Computed values

Compound & Space group & Case & Theory & Remark & Fermi surface area summed over both spins [Å⁻²] & Mean Fermi velocity [×10⁵ m/s] & Density of states at the Fermi level [states/(eV atom)] \\
\hline
LiCu$_{2}$Ge & No. 225 & - & HSE06 & not checked against measurements & 32.4 & 13.2 & 0.192 \\
LuPdIn & No. 189 & - & RPBE & not checked against measurements & 19.8 & 4.88 & 0.749 \\
MgCuSn & F-43m & - & PBEsol & not checked against measurements & 28.8 & 10.8 & 0.335 \\
Re$_{2}$C & No. 194 & - & LAK & not checked against measurements & 27.4 & 8.76 & 0.224 \\
PdBi & No. 194 & - & r²SCAN + spin-orbit coupling & not checked against measurements & 24.5 & 9.04 & 0.436 \\
Cu$_{3}$Sn & No. 194 & - & r²SCAN + spin-orbit coupling & not checked against measurements & 30.7 & 10.8 & 0.251 \\
PtIn2 & Fm-3m & - & RPBE & not checked against measurements & 30.7 & 11.2 & 0.412 \\
YMgCu$_{4}$ & No. 216 & - & HSE06 & not checked against measurements & 23.6 & 7.06 & 0.337 \\
Cu2Sb & P4/nmm & - & TASK & not checked against measurements & 26.0 & 10.6 & 0.254 \\
YAu2Si2 & I4/mmm & - & PBEsol & not checked against measurements & 18.5 & 8.50 & 0.256 \\
YNi$_{2}$Si$_{2}$ & No. 139 & - & r2SCAN & not checked against measurements & 29.6 & 5.45 & 0.626 \\
SrNi$_{3}$Ge$_{2}$ & No. 194 & - & TASK & not checked against measurements & 23.0 & 6.72 & 0.403 \\
L12 Al$_{3}$Li & - & - & PBEsol & not checked against measurements & 38.4 & 12.4 & 0.321 \\
211 MAX phase V$_{2}$AlC & - & - & HSE06 & not checked against measurements; this method has a lower state, which isn't used & 26.6 & 4.87 & 0.489 \\
Heusler Pd$_{2}$HfAl & No. 225 & - & r²SCAN + spin-orbit coupling & not checked against measurements; the lattice has imaginary phonons at 295 K in one or more functionals & 26.4 & 5.33 & 0.540 \\
MgNi$_{2}$Sn & No. 225 & - & r²SCAN + spin-orbit coupling & not checked against measurements & 37.2 & 7.10 & 0.475 \\
L12 TiRh$_{3}$ & - & - & RPBE & not checked against measurements & 42.9 & 4.99 & 0.957 \\
Au$_{2}$TiAl & No. 225 & - & LAK & not checked against measurements; the lattice has imaginary phonons at 295 K in one or more functionals & 22.8 & 6.06 & 0.399 \\
purple plague (AuAl$_{2}$) & - & - & LAK & not checked against measurements & 30.0 & 12.6 & 0.290 \\
CrB-type ScSi & Cmcm & - & TASK & not checked against measurements & 20.0 & 5.35 & 0.437 \\
Al$_{5}$Mo & No. 167 & - & TASK & not checked against measurements & 14.3 & 7.26 & 0.233 \\
C40 TaSi$_{2}$ & - & - & RPBE & not checked against measurements & 15.4 & 4.91 & 0.347 \\
NiSi2 & Fm-3m & - & HSE06 & not checked against measurements & 22.0 & 9.29 & 0.231 \\
beta1-NiZn & P4/mmm & - & r²SCAN (VASP) & not checked against measurements & 31.0 & 8.35 & 0.271 \\
SrNi$_{2}$Ge & No. 194 & - & RPBE & not checked against measurements & 27.7 & 5.85 & 0.617 \\
epsilon1-Cu$_{3}$Ge & - & cell chosen so that a < b & HSE06 & not checked against measurements & 32.1 & 11.9 & 0.214 \\
Ni2NbAl & Fm-3m & - & PBEsol & not checked against measurements; the lattice has imaginary phonons at 295 K in one or more functionals & 24.3 & 3.67 & 0.561 \\
C16 CuAl$_{2}$ & - & - & HSE06 & not checked against measurements & 39.7 & 13.8 & 0.278 \\
CaZn$_{2}$Al$_{2}$ & No. 139 & - & PBEsol & not checked against measurements & 26.8 & 9.26 & 0.354 \\
LiIr & No. 187 & - & r2SCAN & not checked against measurements & 38.2 & 8.45 & 0.573 \\
Heusler Cu2HfAl & Fm-3m & - & LAK & not checked against measurements & 25.7 & 8.39 & 0.277 \\
Rh & - & - & LAK & not checked against measurements & 95.4 & 7.03 & 1.23 \\